First-principles data

| compound | space group | method | result |
|---|---|---|---|
| Ba₂IrPdZn₆ | #225 | r²SCAN | mean Bader charge (Ba) 1.29 e; mean Bader charge (Ir) -1.42 e; mean Bader charge (Pd) -1.09 e; mean Bader charge (Zn) -0.01 e |
| C6H7N3OS | P-1 | r²SCAN+rVV10 | mean Bader charge (C) 0.36 e; mean Bader charge (H) 0.31 e; mean Bader charge (O) -1.27 e; mean Bader charge (N) -1.00 e; mean Bader charge (S) -0.08 e |
| SrZrP₂ | #160 | r²SCAN | mean Bader charge (Sr) 1.39 e; mean Bader charge (Zr) 1.92 e; mean Bader charge (P) -1.66 e |
| HfPtGa2 | Cmcm | r²SCAN | mean Bader charge (Hf) 1.66 e; mean Bader charge (Pt) -1.69 e; mean Bader charge (Ga) 0.02 e |
| V₃WCr₂ | #123 | r²SCAN | mean Bader charge (V) 0.55 e; mean Bader charge (W) -0.87 e; mean Bader charge (Cr) -0.39 e |
| NaCl-type dysprosium bismuthide | - | r²SCAN+rVV10 | mean Bader charge (Dy) 1.60 e; mean Bader charge (Bi) -1.60 e |
| Tb₁₀B₂Br₁₅ | #2 | r²SCAN+rVV10 | mean Bader charge (Tb) 1.61 e; mean Bader charge (B) -2.39 e; mean Bader charge (Br) -0.75 e |
| Ni₆Sb₂P | #189 | r²SCAN | mean Bader charge (Ni) 0.06 e; mean Bader charge (Sb) 0.04 e; mean Bader charge (P) -0.41 e |
| Y₂NiRhGa₄ | #38 | r²SCAN | mean Bader charge (Y) 1.67 e; mean Bader charge (Ni) -0.85 e; mean Bader charge (Rh) -1.34 e; mean Bader charge (Ga) -0.28 e |
| Bi2NiMnO6 | P21/c | r²SCAN+U | mean Bader charge (Bi) 1.99 e; mean Bader charge (Ni) 1.35 e; mean Bader charge (Mn) 1.98 e; mean Bader charge (O) -1.22 e |
| Bi₂In₃S₇ | #36 | r²SCAN+rVV10 | mean Bader charge (Bi) 1.37 e; mean Bader charge (In) 1.29 e; mean Bader charge (S) -0.94 e |
| CaPdSi | #198 | r²SCAN | mean Bader charge (Ca) 1.42 e; mean Bader charge (Pd) -1.56 e; mean Bader charge (Si) 0.14 e |
| ZrTa2Sn | Cmcm | r²SCAN | mean Bader charge (Zr) 1.27 e; mean Bader charge (Ta) 0.14 e; mean Bader charge (Sn) -1.56 e |
| Cs2MgU2Te6 | C2/m | r²SCAN+rVV10 | mean Bader charge (Cs) 0.78 e; mean Bader charge (Mg) 1.65 e; mean Bader charge (U) 1.77 e; mean Bader charge (Te) -1.13 e |
| Fr3LaSb2O6 | P-3m1 | r²SCAN | mean Bader charge (Fr) 0.83 e; mean Bader charge (La) 2.21 e; mean Bader charge (Sb) 1.69 e; mean Bader charge (O) -1.35 e |
| SrPdAuGa₂ | #129 | r²SCAN | mean Bader charge (Sr) 1.43 e; mean Bader charge (Pd) -1.04 e; mean Bader charge (Au) -0.87 e; mean Bader charge (Ga) 0.24 e |
| LaAg(SeO₄)₂ | #164 | r²SCAN | mean Bader charge (Ag) 0.76 e; mean Bader charge (La) 2.33 e; mean Bader charge (Se) 3.02 e; mean Bader charge (O) -1.14 e |
| GaNb2Te4 | C2/m | r²SCAN+rVV10 | mean Bader charge (Ga) 0.47 e; mean Bader charge (Nb) 1.05 e; mean Bader charge (Te) -0.64 e |
| NiIr₃Ge₄ | #6 | r²SCAN | mean Bader charge (Ni) -0.01 e; mean Bader charge (Ir) -0.67 e; mean Bader charge (Ge) 0.50 e |
| barium samarium niobate | #225 | r²SCAN | mean Bader charge (Ba) 1.59 e; mean Bader charge (Sm) 2.15 e; mean Bader charge (Nb) 2.88 e; mean Bader charge (O) -1.37 e |
| Cs₂KNaSn₄ | #63 | r²SCAN | mean Bader charge (Cs) 0.69 e; mean Bader charge (K) 0.80 e; mean Bader charge (Na) 0.79 e; mean Bader charge (Sn) -0.74 e |
| Pd₈GaGe₂ | #12 | r²SCAN | mean Bader charge (Pd) -0.22 e; mean Bader charge (Ga) 0.64 e; mean Bader charge (Ge) 0.54 e |
| ordered Hf₀.₅Zr₀.₅Al₃ | #107 | r²SCAN | mean Bader charge (Hf) 0.71 e; mean Bader charge (Zr) 0.82 e; mean Bader charge (Al) -0.26 e |
| MnGa₂TeO₈ | #65 | r²SCAN+U | mean Bader charge (Mn) 2.06 e; mean Bader charge (Ga) 2.06 e; mean Bader charge (Te) 3.47 e; mean Bader charge (O) -1.21 e |